1. the reaction SiH2Cl2* → SiHCl2* + H* on Si-terminated TaSi2(10-12) precovered with 6.5 I per nm², 1.53 nm² cell: RPBE//rev-vdW-DF2 (remark: the barrier may be too high, as the path starts above the reactants' lowest state; the layer rearranges into a higher form than its reference, and a lower one may exist; the search may have missed a lower arrangement of the layer) apparent activation energy relative to the gas-phase reactant 3.95 eV
2. hydrogenated a-Si containing 10 atomic percent hydrogen (represented by H12Si108), reaction Si-Si + CH3OH → Si-OCH3 + H-Si of one molecule with one Si-Si bond, representative 2.29 Å Si–Si bond, attacked Si with 2 H + 2 Si neighbours, leaving Si with 4 Si at 101°, 103°, 132° to the bond: rev-vdW-DF2 on r2SCAN+rVV10 geometries (remark: not checked against measurements; a learned potential made the glass; some cells of the glass have a lower form) energy of the pre-reaction complex relative to the gas-phase molecule and the bare glass 0.87 eV
3. (-111) HfF4, ligand transfer F* + SiCl2(CH3)2 → Cl* + SiFCl(CH3)2, which hands Cl to a top Hf atom (originally bonded to 6 F), 1.78 nm² supercell: RPBE//r2SCAN+rVV10 (remark: not checked against measurements) adsorption energy of the unreacted molecule (negative = exothermic) 0.82 eV, net reaction energy including product desorption, relative to the separated reactants -0.09 eV, ΔE_rxn (separated reactants → adsorbed products, before desorption) 0.97 eV, reaction energy of the product desorption step -1.06 eV
4. pristine NiSi(010) in the Pnma setting with b as the smallest lattice parameter, N atom (in C2H6N; bonded to 2 C, and to Si of the surface) of reacted Sn(NMe2)4 (split into C6H18N3Sn (on Ni and Si) and C2H6N (on Si)), surface coverage 0.44 nm⁻²: PBEsol ΔSCF on r2SCAN+rVV10 geometries (remark: not checked against measurements; the thin slab distorts; the surface is metastable, as it has a lower form; other products may be lower) N 1s BE shift vs. N bonded to 2 C and Sn in Sn(NMe2)4(g) (WF of adsorbate-free surface added) -0.41 eV
5. W solute at the fcc Ir Σ5 (001) twist boundary, substitutional at Ir site, 2.71 solute atoms/nm²: r2SCAN + Landauer transport (remark: this method missed its lab check on pure metals' clean boundaries; may not be converged) Δγ_GB (specific resistance change from the clean GB) 0.128 fΩ m², area-specific resistance 0.732 fΩ m², average electron reflection coefficient 59.7 %, area-normalised Landauer conductance, G/A 0.8160 ×10¹⁵ S/m²
6. amorphous oxide with a metal composition of In:Ga:Zn = 3:2:1, O atom (bonded to 2 In and 1 Ga at 1.82 to 2.27 Å), pristine, quenched model 6: HSE06 on r2SCAN geometries (remark: such values missed their lab check; a learned potential made the glass) ¹⁷O NMR quadrupolar coupling parameter C_Q 5.46 MHz
7. perovskite cell of 8 SrTiO3 units with 4 of its strontium atoms replaced by barium, one quasi-random cell, (110) film clamped to the lattice of SrRuO3, space group Ama2, pseudocubic axes a ≤ b, single domain at 0 K and fixed strain: r2SCAN+rVV10 with PBEsol's Born charges and ε∞ (remark: this method missed its lab check; functionals give different space groups; for one orientation of the dopants; seems to include a switch that may be irreversible; the cell is polar, so this may be a frozen ferroelectric's response; omits the quantum motion that keeps real SrTiO3 non-polar) effective dielectric constant perpendicular to the film plane over a ±1 MV/cm field range 349, field-induced polarization perpendicular to the film at 1 MV/cm, for the stiffer field polarity 4.99 μC/cm², electrostatic energy density stored at 1 MV/cm in the dielectrically stiffer direction along the film normal 2.36 J/cm³
8. the reaction HCOOH* → HCO* + OH* on Mo(110) precovered with 1.7 C6H6 per nm², 1.75 nm² cell: r2SCAN+rVV10//rev-vdW-DF2 (remark: not checked against measurements) energy change of the surface reaction, each species adsorbed on its own -1.55 eV
9. the reaction Al(MeCp)Cl2* → AlCl2* + (MeCp)* on Al-terminated D023-ZrAl3(110): rev-vdW-DF2 (remark: this method puts whole depositions too far uphill) energy change of the surface reaction, each species adsorbed on its own 0.18 eV
10. Pb at the coincidence-site interface joining Mo(001) to TiN(001), solute occupying the most compressed Mo site, one per 0.79 nm², surface cells matched 8:9, rotated by 45°, TiN strained -0.7% and -0.7%: r2SCAN (remark: not checked against measurements; an idealized interface, with no sites tried inside the TiN) energy change on moving the solute from a substitutional site in bulk Mo to the segregation site -0.12 eV
11. aniline adsorbed on α-quartz SiO2(10-10) with 7.6 vicinal silanols per nm², 0.76 intact molecules per nm²: ωB97M-V//r2SCAN+rVV10 (remark: the same calculation in r2SCAN+rVV10 missed its lab check) E_ad (negative values indicate attraction to the surface) -0.76 eV
12. ruthenium monosilicide (RuSi) [Pm-3m, #221], vacancy-mediated Mn diffusion, Si-site species + V_Si pair, chemical-potential range cut off by elemental precipitation or spontaneous vacancies, stability against other compounds not imposed: RPBE on r2SCAN geometries (remark: the same calculation in r2SCAN missed its lab check; may not be converged with the cell's size; diffusion in real samples may be far faster) activation energy of diffusion with equilibrium vacancies, Ru-rich 2.94 eV, activation energy of diffusion with equilibrium vacancies, Si-rich 3.41 eV
13. amorphous oxide with a metal composition of In:Ga:Zn = 2:3:1, O atom (bonded to 1 In and 2 Ga; 3.49 Å from the defect) at an O vacancy (charge +2; the missing O was bonded to 4 In; nearest metals In at 2.0 Å, In at 2.3 Å, In at 2.3 Å, In at 2.4 Å and Ga at 3.8 Å): r2SCAN (remark: such values missed their lab check; a learned potential made the glass; includes a lasting rearrangement of the glass) ¹⁷O NMR quadrupolar coupling parameter C_Q 5.41 MHz, η (EFG) 0.55
14. gaseous Sc(SH), name: (sulfanyl)scandium: G0W0@ωB97X-D3(BJ)//ωB97X-D3(BJ) (remark: not checked against measurements; a ground state's spin is unsure; spin-contaminated) binding energy of the occupied level numbered 1 from the HOMO, degenerate sets counted once 6.4 eV, binding energy of the occupied level numbered 2 from the HOMO, degenerate sets counted once 6.5 eV, binding energy of the occupied level numbered 3 from the HOMO, degenerate sets counted once 9.4 eV, binding energy of the occupied level numbered 4 from the HOMO, degenerate sets counted once 10.2 eV, binding energy of the occupied level numbered 5 from the HOMO, degenerate sets counted once 13.3 eV, binding energy of the occupied level numbered 6 from the HOMO, degenerate sets counted once 21.2 eV
15. Bi/Ag(111) (single adatom), no reaction with the surface: PBEsol (remark: the same calculation in r2SCAN+rVV10 missed its lab check) adsorption energy relative to the isolated gas-phase atom (positive = exothermic) 2.80 eV
16. bare AlN(10-10), surface Al atom (bonded to 3 N, and to C of the adsorbate; 0.2 Å above the adsorbate-free surface's top heavy atom) beside reacted hexafluorobutadiene (split into 3 × F (on Al) and C4F3 (on Al and N)), coverage 1.08 per nm²: r2SCAN ΔSCF on r2SCAN+rVV10 geometries (remark: its lab check passed, but had no case like this; its calibration, in a metal, may not carry over; other products may be lower) Al 2p3/2 BE (vs. E_vac of the adsorbate-free surface, one-point calibration to experiment) 77.93 eV